First-principles data

Compound; System; Method; Remark; Binding energy of the Ir 4f7/2 photoemission line (zero at the Fermi level, calibrated using one measured line) [eV]; Ir 4f7/2 core-level shift with respect to the substrate line [eV]
bare Ir(111) slab; "surface Ir atom (bonded to 9 Ir, and to C of the adsorbate; 0.1 Å above the adsorbate-free surface's top heavy atom; one of 3 alike) beside the adsorbed product of the step Pt(MeCp)Me3 → C9H15Pt* + H* (Pt(MeCp)Me3 dissociates at a C-H bond of the ring's methyl), adsorption density 0.98 nm⁻²"; PBEsol ΔSCF on r²SCAN+rVV10 geometries; "its lab check passed, but had no case like this; the product may have lower forms"; 60.56; -0.25